DFT results

HSE06 hybrid DFT run on diamond cubic Si (Fd-3m), interstitial Y, charge 0, spin 3/2, about Td symmetry, nucleus: Si with 4 Si at 2.33 to 2.50 Å and 1 Y at 2.84 Å, 2.84 Å from the atom with the most spin, mean of 6 alike (remark: the ground state is unsure; probably depends on the cell's size) finished: local spin population from Voronoi analysis = 0.134 electrons, atomic s spin population ρ_s (PAW sphere) = 0.001 electrons, p-projected spin magnetization within the atom's PAW sphere = 0.029 electrons, N_d↑ − N_d↓ in the atom's PAW sphere = 0.004 electrons